First-principles data

Crystal  Space group  Case  Method  Remark  Result
Co4RuMnSc2C2  I4/mmm, #139  -  PET-OMat-S (machine-learned potential)  -  C44 97.56 GPa; Poisson's ratio νH in the Hill approximation 0.268; isotropic aggregate VP 6.795 km/s; transverse elastic wave velocity in the polycrystal 3.827 km/s; θD^el 559.6 K
GaIn6ScN8  P3m1, #156  -  SevenNet-0+D3(BJ) (machine-learned potential)  -  C44 41.71 GPa; Poisson's ratio νH in the Hill approximation 0.338; isotropic aggregate VP 5.530 km/s; transverse elastic wave velocity in the polycrystal 2.734 km/s; θD^el 370.5 K
Pd3Cu3C2  R32, #155  -  PET-OMat-S (machine-learned potential)  -  C44 61.73 GPa; Poisson's ratio νH in the Hill approximation 0.312; isotropic aggregate VP 4.316 km/s; transverse elastic wave velocity in the polycrystal 2.258 km/s; θD^el 323.1 K
Ga3PAs2  I-4m2, #119  -  PET-OMat-S (machine-learned potential)  -  C44 51.00 GPa; Poisson's ratio νH in the Hill approximation 0.238; theoretical Vickers hardness (Hv, empirical model) 6.113 GPa; isotropic aggregate VP 4.990 km/s; transverse elastic wave velocity in the polycrystal 2.924 km/s; θD^el 340.4 K
V2TaC2  R-3m, #166  -  PET-MAD-S 1.6 (machine-learned potential)  -  C44 133.7 GPa; Poisson's ratio νH in the Hill approximation 0.211; isotropic aggregate VP 6.984 km/s; transverse elastic wave velocity in the polycrystal 4.225 km/s; θD^el 625.7 K
Ga2Ir2Fe2TiZr  P-4m2, #115  -  PET-OMat-S (machine-learned potential)  -  C44 97.78 GPa; Poisson's ratio νH in the Hill approximation 0.296; isotropic aggregate VP 5.279 km/s; transverse elastic wave velocity in the polycrystal 2.840 km/s; θD^el 388.8 K
Pt3ReY2Si4  P-4m2, #115  -  SevenNet-0 (machine-learned potential)  -  C44 31.91 GPa; Poisson's ratio νH in the Hill approximation 0.412; isotropic aggregate VP 4.496 km/s; transverse elastic wave velocity in the polycrystal 1.740 km/s; θD^el 226.9 K
Ru2NiSnSi2  P4/mmm  on the lattice of Ru2NiGeSi2  HSE06  doubtful: a control may not isolate what it is meant to, or may not be quite as described  C44 89.75 GPa
Tl5Ti4Sc  P4/mmm, #123  -  PET-OMat-S (machine-learned potential)  -  C44 53.59 GPa; Poisson's ratio νH in the Hill approximation 0.287; isotropic aggregate VP 3.608 km/s; transverse elastic wave velocity in the polycrystal 1.971 km/s; θD^el 238.1 K
Ir3Si4  R-3m  -  MACE-MPA-0 (machine-learned potential)  -  C44 98.66 GPa; Poisson's ratio νH in the Hill approximation 0.370; isotropic aggregate VP 5.101 km/s; transverse elastic wave velocity in the polycrystal 2.318 km/s; θD^el 312.5 K
Al6GaBN8  P3m1, #156  -  PET-OMat-S (machine-learned potential)  -  C44 104.7 GPa; Poisson's ratio νH in the Hill approximation 0.320; theoretical Vickers hardness (Hv, empirical model) 12.12 GPa; isotropic aggregate VP 9.182 km/s; transverse elastic wave velocity in the polycrystal 4.725 km/s; θD^el 725.6 K
Sn5Se3Te2  R-3m  -  MACE-MPA-0 (machine-learned potential)  -  C44 33.91 GPa; Poisson's ratio νH in the Hill approximation 0.294; isotropic aggregate VP 3.388 km/s; transverse elastic wave velocity in the polycrystal 1.830 km/s; θD^el 196.7 K